First-principles data

| compound | space group | system | functional | remark | result |
|---|---|---|---|---|---|
| monoclinic ZrO2 | P21/c | Cl on O's site next to interstitial H, charge 0, on the O site with 3 Zr at 2.05 to 2.16 Å, atom: Zr with 6 O at 2.05 to 2.35 Å, 1 H at 2.14 Å and 1 Cl at 2.77 Å, 2.1 Å from the defect | PBEsol ΔSCF on r2SCAN geometries | such values missed their lab check, which had only other elements | Zr 3d core-level shift relative to the perfect crystal 0.12 eV |
| phosphorus–lanthanum neutral-atom pair in isolation | - | lowest electronic state found, positive when La carries the partial positive charge | scalar-relativistic r2SCAN | - | dipole moment at a separation of 2 Å 5.74 D; dipole moment at a separation of 2.2 Å 7.12 D |
| a-InGaZnO4 | - | O atom (bonded to 2 In and 1 Ga; 3.03 Å from the defect) at interstitial H (charge -1; as H on metal; nearest metals In at 1.7 Å, Ga at 2.4 Å, In at 2.6 Å, In at 3.1 Å and In at 3.2 Å) | DFT-r2SCAN | not checked against measurements; a learned potential made the glass; usually not the lowest form at this charge; without the cell's charged background, about 0.2 eV higher per unit of positive charge; with the core hole its sign may differ | initial-state oxygen 1s core-electron binding energy minus its mean value in the film without defects -0.21 eV; initial-state contribution to the O 1s binding energy shift, referenced to the same atom with no defect present -0.08 eV |
| pristine ruthenium (0001) substrate | - | C atom (in C14H17Ru; bonded to 2 H and C, and to 2 Ru of the surface) of the adsorbed product of the step Ru(EtCp)2 → C14H17Ru* + H* (Ru(EtCp)2 dissociates at a C-H bond of an ethyl's CH3), surface coverage 0.99 nm⁻² | PBEsol ΔSCF on r2SCAN+rVV10 geometries | not checked against measurements; the product may have lower forms | C 1s XPS chemical shift vs. C bonded to H, 2 C and Ru in the free Ru(EtCp)2 molecule (non-hydrogen neighbours at 1.43, 1.43 and 2.18 Å), after addition of the work function of the adsorbate-free surface -0.34 eV |
| polar Pca2₁ Hf0.5Zr0.5O2 containing Ga on 6.25% of cation sites together with compensating O-site vacancies on 1.56% of O sites | - | single-domain (001) epitaxial film at -2% in-plane biaxial strain, single Hf15Zr15Ga2O63 SQS, 1 ∥ long axis, 3 ∥ polarization defined relative to the fluorite phase | DFT-PBEsol | not checked against measurements | piezoelectric modulus e33 -0.34 C/m²; piezoelectric modulus e31 -0.22 C/m²; piezoelectric modulus e32 -1.57 C/m²; piezoelectric modulus e15 0.07 C/m²; piezoelectric modulus e24 1.04 C/m² |
| MoF4 on the Mo/Si-terminated (110) surface of tetragonal MoSi2 | - | - | detailed balance with unit sticking on RPBE//rev-vdW-DF2 | the same calculation in rev-vdW-DF2 missed its lab check on binding energies | log10 of the desorption rate constant in s⁻¹ at 200 °C -7.8; log10 of the desorption rate constant in s⁻¹ at 300 °C -3.2; log10 of the desorption rate constant in s⁻¹ at 400 °C 0.1 |
| 3C-SiC | F-43m | Ga on Si's site, in its lowest form at each charge | DFT-HSE06 | not checked against measurements | defect relaxation volume in charge state -1 at EF = E_VBM 4.6 Å³; relaxation volume (charge state -1, electron reservoir at the CBM) 5.0 Å³; dE_f/dε_∥ ((001) biaxial strain, tension positive, charge state -1, EF = E_VBM) -89 meV/%; strain sensitivity of the charged-state formation energy at the VBM, q = -1, uniaxial tensile stress along [110], signed per unit tensile strain -47 meV/% |
| surface-fluorinated α-Al2O3(0001), 10.2 F nm⁻² | - | reaction Al* + 3 F* + 3 CH4(g) → Al vacancy + Al(CH3)3(g) + 3 HF(g) at a top Al atom (originally bonded to 3 F and 3 O), rebuilt surface structure, A_cell = 1.37 nm² | r2SCAN+rVV10 | this method missed its lab check on which materials etch; the starting site has a lower form; the surface has many rebuilt forms, and lower ones may exist | overall ΔE per removed atom 10.70 eV |